Compound, Case, Theory, Remark, Result
Ruddlesden-Popper Ca3Zr2O7, "(001) film at 0% biaxial strain, space group Cmc21, the ideal Ruddlesden-Popper cell's axes a ≤ b", PBEsol, not checked against measurements, average polar displacement of Zr along a 0.043 Å; site-averaged Zr polar displacement δb 0.043 Å; average c-axis polar displacement of zirconium atoms 0.000 Å; P_ion (formal charges) 14.4 μC/cm²
PbZrO₃ in its perovskite form, "SG R3c, σij = 0, pseudocubic a ≤ b ≤ c", PBEsol, not checked against measurements, average polar displacement of Zr along a 0.123 Å; site-averaged Zr polar displacement δb 0.123 Å; average c-axis polar displacement of zirconium atoms 0.123 Å
CdZrO₃ in its perovskite form, "SG R3c, σij = 0, pseudocubic a ≤ b ≤ c", PBEsol, not checked against measurements, average polar displacement of Zr along a 0.104 Å; site-averaged Zr polar displacement δb 0.104 Å; average c-axis polar displacement of zirconium atoms 0.104 Å; P_ion (formal charges) 45.2 μC/cm²
Ca-substituted perovskite SrZrO₃ (4 Ca on Sr sites per 8 formula units), "one quasirandom cell at its zero-stress lattice parameters, Pm space group, pseudocubic axes ordered a ≤ b ≤ c", PBEsol, not checked against measurements; the perovskite cell's tilts and polarity may come from its cation order; includes local shifts around the defects, average polar displacement of Zr along a 0.000 Å; site-averaged Zr polar displacement δb 0.006 Å; average c-axis polar displacement of zirconium atoms 0.007 Å